1. AgBC4P3N (R3m, no. 160): PET-OMAD-S (machine-learned potential) volume per atom 24.8 Å³/atom